Computed values

According to r²SCAN, Ga on the Mg site in MgCN₂ (magnesium cyanamide) in No. 166 (dopant: Ga, 6.25%) has a net spin magnetisation per cell of 1 Bohr magnetons and a largest atomic spin magnetic moment of 0.278 Bohr magnetons.
At the HSE level, HfZrTiNi4As4 in Pm (remark: doubtful: it includes the strain energy of another functional's geometry) shows an enthalpy of formation of -0.89 eV atom⁻¹.